| Crystal | Space group | Case | Functional | Result |
|---|---|---|---|---|
| MgSc2N | P63/mmc | (11-20) face, 6.4 Å slab | PBEsol | γ_surf 1.41 J/m² |
| ZrAgAl | P-6m2 | (11-20) surface, 11.2 Å film | r²SCAN | density of states N(E) averaged over approximately EF ± 0.2 eV 0.808 states/eV per atom |
| TiNi3Zn2 | P-3m1 | (10-10) face, 7.1 Å slab | HISS | density of states N(E) averaged over approximately EF ± 0.2 eV 0.437 states/eV per atom |
| Rb2SnBr2Cl4 | I4/mmm | - | evGW0@r2SCAN | theoretical band gap 4.94 eV |